First-principles data

Within rev-vdW-DF2//r2SCAN+rVV10, the reaction O-H* + Ti(OiPr)4 → O-Ti(OiPr)3* + iPrOH (first ligand exchange) on hydroxylated wurtzite ZnO(10-10), with 3.0 terminal OH, 3.0 bridging OH and 3.0 H2O per nm² (1.34 nm² cell) (remark: not checked against measurements) is found to have a binding energy before reaction (negative if bound) of -1.18 eV, a reaction energy from separated reactants to separated products of 0.11 eV, a reaction energy at the most stable site found, from separated reactants to separated products of -0.70 eV, a reaction energy ΔE, separated reactants → adsorbed products (before desorption) of -0.96 eV and a desorption energy of the gas-phase product of 1.07 eV.
The reaction O-Hf(NEtMe)3* + AcOH → O-Hf(NEtMe)2(OAc)* + HNEtMe (co-reactant's ligand exchange; following O-H* + Hf(NEtMe)4 → O-Hf(NEtMe)3* + HNEtMe; the grafted Hf is bonded to one O and one OH of the surface) on α-cristobalite SiO2(101) with 4.9 single silanols per nm² (1.63 nm² cell) was studied in r2SCAN+rVV10 (remark: not checked against measurements), where its binding energy before reaction (negative if bound) equals -1.04 eV and its reaction energy at the most stable site found, from separated reactants to separated products equals -1.24 eV.
The etch step *La + *OH + HF(g) → *La-F + H2O(g) (HF turning OH into H2O) on hydroxylated hexagonal La2O3(0001), with 10.0 OH per nm² (1.20 nm² supercell) was studied in HSE06-D3(BJ)//r2SCAN+rVV10 (remark: not checked against measurements; the surface has many forms, and lower ones may exist; the surface is metastable, as it has a lower form), where its binding energy of the reactant to the surface (negative if bound) equals -1.06 eV, its reaction energy from separated reactants to separated products equals -0.69 eV, its reaction energy from separated reactants to separated products at the most favorable site found equals -0.87 eV and its energy of the adsorbed products relative to the separated reactants equals -1.31 eV.
The reaction H2S(g) → SH* + H* (dissociative adsorption; SH goes to the Si adatom and H to the Si rest atom) at an adatom and the nearest rest atom (bare Si and bare Si) on clean Si(111) 2×2 surface with Si adatoms (surface cell area 1.54 nm²) was studied in rev-vdW-DF2//r2SCAN+rVV10 (remark: not checked against measurements), where its binding energy before reaction (negative if bound) equals -0.36 eV and its overall reaction energy, from the separated reactants to the product equals -2.08 eV.
Within rev-vdW-DF2//r2SCAN+rVV10, the reaction O-AlEt2* + O3 → O-AlEt(OOOEt)* (oxidant's insertion; following O-H* + AlEt3 → O-AlEt2* + C2H6; the grafted Al is bonded to one O and one OH of the surface) on hydroxylated α-Al2O3(0001), with 15.3 bridging OH per nm² (1.37 nm² cell) (remark: not checked against measurements; an electron probably moves on adsorption; the surface has already gained unpaired spins) is found to have a binding energy before reaction (negative if bound) of -1.32 eV.
The ligand transfer O* + SF4 → O-SF3* + F*, which hands F to a top Ti atom (originally bonded to 5 O) on bare rutile-phase TiO2(110) slab (surface unit cell of 1.15 nm²) was studied in rev-vdW-DF2//r2SCAN+rVV10 (remark: not checked against measurements; sensitive to the slab's thickness), where its initial-state adsorption energy E_ads (negative values indicate binding) equals -0.69 eV and its reaction energy ΔEr from the isolated reactants to the product equals -1.32 eV.
The reaction Ti(NMe2)4 → Ti(NMe2)3* + NMe2* (dissociative adsorption) on adsorbate-free Pt(111) (surface cell area 1.07 nm²) was studied in r2SCAN+rVV10 (remark: not checked against measurements; its electronic state is in doubt), where its binding energy before reaction (negative if bound) equals -3.57 eV and its E(product, best site found) − E(separated reactants) equals -3.60 eV.
The etch step (*Ge)2SiF2 + F2(g) → (*Ge)SiF3 + *GeF (F2 breaking the Si-Ge back bond; once the site has reacted with 1 F2) on Si0.5Ge0.5(100)-(2×1) surface, each dimer atom capped by one F (bonded neighbors of one Si in the initial state: F (1.58 Å), F (1.59 Å), Ge (2.37 Å), Ge (2.37 Å), lateral cell area 1.22 nm²) was studied in HSE06-D3(BJ)//r2SCAN+rVV10 (remark: not checked against measurements; one random arrangement of the alloy), where its initial-state adsorption energy E_ads (negative values indicate binding) equals -0.04 eV.